Calculated properties

Q: What does r²SCAN give for ThNb2O7 in C2/m?
A: The formation energy per atom is -3.29 eV atom⁻¹.

Q: What does r²SCAN give for Nd2Ni12P7 in P-6?
A: The formation energy per atom is -0.78 eV atom⁻¹.

Task: estimate the r²SCAN result for NaBa2Cu3S5 in C2/m.
Answer: formation energy per atom -1.20 eV atom⁻¹

Task: estimate the r²SCAN result for AgCu7Sb8F48 in Fm-3m.
Answer: formation energy per atom -2.17 eV atom⁻¹

Task: estimate the r2SCAN+U+rVV10 result for CrTi2O5 in P-1.
Answer: formation energy per atom -2.98 eV atom⁻¹

Task: estimate the r²SCAN result for Ti4TaC5 in I4/mmm.
Answer: formation energy per atom -0.96 eV atom⁻¹

Q: What does HSE06 give for YCu2ScTe4 in P2/m?
A: The formation energy per atom is -1.05 eV atom⁻¹.

Task: estimate the r²SCAN result for Lu2Ni2Hg in Cmmm.
Answer: formation energy per atom -0.50 eV atom⁻¹

Q: What does HSEsol give for MgCd8Zn7Te12Se4 in P1?
A: The formation energy per atom is -0.64 eV atom⁻¹.

Q: What does r²SCAN give for Sc17TiMo3O36 in P1?
A: The formation energy per atom is -3.47 eV atom⁻¹.

Q: What does r2SCAN+rVV10 give for Bi3In5Se12 in Ia-3d?
A: The formation energy per atom is -0.50 eV atom⁻¹.

Q: What does r2SCAN+rVV10 give for BaMnAsF in P4/nmm?
A: The formation energy per atom is -2.24 eV atom⁻¹.

Task: estimate the r²SCAN result for ZnGa in Cmcm.
Answer: formation energy per atom 0.05 eV atom⁻¹

Task: estimate the r²SCAN result for Hf5Nb5C9 in Cm (without spin polarization).
Answer: formation energy per atom -0.88 eV atom⁻¹

Q: What does r²SCAN give for KMn2N2 in I4/mmm?
A: The formation energy per atom is -0.44 eV atom⁻¹.

Task: estimate the r²SCAN result for ErSiH in Cmcm.
Answer: formation energy per atom -0.77 eV atom⁻¹

Q: What does r2SCANh give for NiGa15Si8Te8 in C2?
A: The formation energy per atom is -0.17 eV atom⁻¹.

Q: What does r2SCAN+rVV10 give for Zr2Se in Pnnm?
A: The formation energy per atom is -1.09 eV atom⁻¹.

Q: What does r²SCAN give for SrRu2B2 in I4/mmm?
A: The formation energy per atom is -0.41 eV atom⁻¹.

Task: estimate the r²SCAN result for Nb in Pm-3n (without spin polarization).
Answer: formation energy per atom 0.10 eV atom⁻¹

Q: What does r2SCANh give for PbTe8Se7O32 in P1?
A: The formation energy per atom is -0.87 eV atom⁻¹.

In the lab, NdTe (Fm-3m) shows a formation enthalpy of -72 kcal/mol (298 K).
Q: What does r²SCAN give for NdTe in Fm-3m?
A: The formation energy per atom is -1.67 eV atom⁻¹.

Task: estimate the r²SCAN result for Rb2CdSnTe4 in I-42m.
Answer: formation energy per atom -0.81 eV atom⁻¹

Task: estimate the r2SCAN+rVV10 result for KAg in R-3m.
Answer: formation energy per atom 0.10 eV atom⁻¹